First-principles data

## cubic SrHe₂TiF₆ (Fm-3m)
DFT-PBEsol results
low-frequency dielectric constant: 6

## Li2BaCaSbAs (C2/m)
DFT (r2SCAN) results
remark: doubtful
m_e*: 0.42 mₑ

## Zr2TiNi (P4/mmm)
DFT-PBEsol results
D(E) averaged from about 0.2 eV below to about 0.2 eV above E_F: 0.996 states/eV per atom
average Fermi velocity: 2.834 10⁵ m/s
Voigt–Reuss–Hill shear modulus: 43.03 GPa
aggregate Young's modulus Y (VRH): 115.8 GPa
C11: 199.1 GPa
C12: 77.51 GPa

## K2NaH2F (Cm), -1.2% biaxial strain in the (001) plane
DFT-PBEsol results
lowest optical phonon frequency at Γ (imaginary shown as negative): 59.59 1/cm
mean electronic dielectric constant ε_∞: 2.643
direction-averaged n(0): 1.626

## tetragonal Li₂PbGeS₄ (I-42m), -1.2% strain applied along the [001] axis
DFT-PBEsol results
lowest optical phonon frequency at Γ (imaginary shown as negative): 43.35 1/cm
mean electronic dielectric constant ε_∞: 7.917
direction-averaged n(0): 2.814
Δn (n_e − n_o): 0.061

## Sr4SnGeO8 (C2/m)
hybrid DFT (HSE06) results
calculated energy gap: 4.5 eV

## orthorhombic Mg₄HgSe₂Te₃ (Imm2)
DFT-PBEsol results
lowest optical phonon frequency at Γ (imaginary shown as negative): 22.25 1/cm

## Mg4PAsI2 (P2/m)
DFT (r2SCAN) results
remark: doubtful
mean electronic dielectric constant ε_∞: 6.586
direction-averaged n(0): 2.566

## hexagonal SrPt₃Si₂ (P6/mmm)
rSCAN results
atomic volume: 18 Å³/atom

## hexagonal Pt₅Rh (P-62m)
DFT-PBEsol results
remark: without LO-TO splitting
highest-frequency Γ mode without LO–TO splitting: 194 1/cm

## monoclinic MgPb₂Br₅Cl (Cm)
DFT (r2SCAN) results
lowest optical phonon frequency at Γ (imaginary shown as negative): 32.77 1/cm
mean electronic dielectric constant ε_∞: 4.037
direction-averaged n(0): 2.009

## rhombohedral Ba₃PtAu₂P₃ (R32)
PET-OMat-S (machine-learned potential) results
B_0: 64 GPa

## tetragonal LiBaP (P4/nmm)
SevenNet-l3i5 (machine-learned potential) results
remark: without LO-TO splitting
highest-frequency Γ mode without LO–TO splitting: 343 1/cm

## monoclinic Ca₂LaTaO₆ (P2₁/c)
DFT (r2SCAN) results
mass density: 5.904 g/cc
mean nearest-neighbour (NN) spacing: 2.095 Å
a: 5.648 Å
lattice parameter b: 5.993 Å
unit-cell edge length c: 9.953 Å
angle β between the conventional lattice vectors a and c: 124.1 degrees

## rhombohedral HgZn₄Te₅ (R3m), at 1.5 gigapascals
DD-r2SCANH+SOC results
calculated E_g^dir: 1.264 eV

## tetragonal germanium(IV) oxide (I4₁/amd)
HISS results
remark: without LO-TO splitting
highest-frequency Γ mode without LO–TO splitting: 870 1/cm
measured: GeO2 (rutile, P42/mnm): highest zone-centre phonon 870 cm⁻¹ (single crystal, B2g, Raman)